| Formula | Case | Functional | Remark | Areal density of contacts between oxygen in the film and molybdenum in the electrode [per nm²] | Shortest distance from a film oxygen atom to an electrode molybdenum atom [Å] | Average O(film)–Mo(electrode) contact distance [Å] | Areal density of contacts between hafnium in the film and molybdenum in the electrode [per nm²] | Shortest distance from a film hafnium atom to an electrode molybdenum atom [Å] | Average Hf(film)–Mo(electrode) contact distance [Å] |
|---|---|---|---|---|---|---|---|---|---|
| Mo(110)/m-Hf0.5Zr0.5O2(001) (P21/c)/Mo(110) capacitor under short-circuit boundary conditions | 8 cation planes thick, ordered alloy, clamped to the polar phase's lattice, twofold axis a along the polar phase's long axis, bcc Mo strained to fit the film, abrupt single-domain model, at the narrower of its two interfaces | r²SCAN+rVV10 | not checked against measurements | 13.9 | 2.08 | 2.20 | 15.1 | 2.83 | 3.36 |